Calculated properties

r²SCAN gives CaRhGe (P21/c) a plasma energy of 2.48 eV, an rms Fermi velocity ⟨v_F²⟩^(1/2) of 3.83 ×10⁵ m/s, a product of resistivity and mean free path of 32.6 ×10⁻¹⁶ Ω m², a lowest plasma frequency ωp of 1.80 eV, a highest plasma frequency ωp in any direction of 2.82 eV and a resistivity–mean free path product along the best axis of 26.1 ×10⁻¹⁶ Ω m².